Rb3AuI2 (I4/mmm), (1 0 0) face, 7.6 Å thick film / r2SCAN+D4 / ionization potential: 4.84 eV
CdSn2S3 (Imm2), nanosheet, 1L / rVV10 / ionization potential: 4.63 eV
MgZrN2 (Pnma), (1 0 0) face, 9.6 Å thick film / optB86b-vdW / ionization potential: 4.40 eV
CsSrBi (P4/nmm), (100) surface, 11.4 Å film / r2SCAN / ionization potential: 2.88 eV